formula  space group  system  method  remark  calculated VBM–CBM gap [eV]  experiment
Ge8 S1 Se1 Sn4 Te10  Cm  -  PBEsol  doubtful: the cells may differ in a second way, such as a distortion that only some of them made, so their differences needn't come from the stated change  0.30  -
NiAs-type AlP  P63/mmc  (10-10) surface, 18.6 Å film  PBEsol  -  0.00  bulk AlP (phase not stated): band gap 2.5 eV (indirect, at low temperature)